Calculated properties

HSE06 predicts that the (100) surface of K2TlVSe4 in I-42m (7.8 Å film) has an E<sub>surf</sub> of 0.16 J/m^2. r²SCAN gives the (101) surface of Nb5W4Al in P4/mmm (9.5 Å film) an E<sub>surf</sub> of 3.18 J/m^2. HSEsol gives a (11-20)-oriented Hg<sub>2</sub>Zn<sub>2</sub>SeTe<sub>3</sub> surface in P3m1 (slab thickness = 10.9 Å) (remark: doubtful: it includes the strain energy of another functional's geometry) an E<sub>surf</sub> of 0.20 J/m^2. r²SCAN predicts that a (0001)-oriented Li<sub>2</sub>ZnSi surface in P6<sub>3</sub>/mmc (slab thickness = 8.1 Å) has an E<sub>surf</sub> of 0.42 J/m^2. LDA gives the (1 0 0) facet of NiBi (nickel bismuthide) in Cmcm (slab thickness = 5.5 Å) (remark: doubtful: it includes the strain energy of another functional's geometry) an E<sub>surf</sub> of 0.99 J/m^2. HSE06 predicts that a (1 1 0)-oriented Mg<sub>2</sub>CuAl surface in P4mm (slab thickness = 6.4 Å) (remark: doubtful: it includes the strain energy of another functional's geometry) has an E<sub>surf</sub> of 0.87 J/m^2. HSE06 gives the (100) surface of Ir3RhIn4 in I4/mmm (4.6 Å film) (remark: doubtful: it includes the strain energy of another functional's geometry) an E<sub>surf</sub> of 1.43 J/m^2. PET-OMat-S (machine-learned potential) gives the (001) surface of TiAl2 in Pmmn (8.4 Å film) an E<sub>surf</sub> of 1.46 J/m^2. OFR2 predicts that a (1 0 0)-oriented CoAl<sub>3</sub> surface in P4<sub>2</sub>/mnm (slab thickness = 15.5 Å) (remark: doubtful: it includes the strain energy of another functional's geometry) has an E<sub>surf</sub> of 2.02 J/m^2. MACE-MPA-0 (machine-learned potential) gives a (0 1 0)-oriented Rh<sub>2</sub>CoCu<sub>2</sub>Al<sub>5</sub> surface in Amm2 (slab thickness = 8.3 Å) an E<sub>surf</sub> of 1.46 J/m^2. HSE06 gives a (1 0 0)-oriented Ti<sub>2</sub>NbZn surface in I4/mmm (slab thickness = 7.9 Å) (remark: doubtful: it includes the strain energy of another functional's geometry) an E<sub>surf</sub> of 1.98 J/m^2. optPBE-vdW predicts that a (1 0 0)-oriented Hf<sub>3</sub>RhCo<sub>2</sub> surface in Cmmm (slab thickness = 6.7 Å) (remark: doubtful: it includes the strain energy of another functional's geometry) has an E<sub>surf</sub> of 1.68 J/m^2.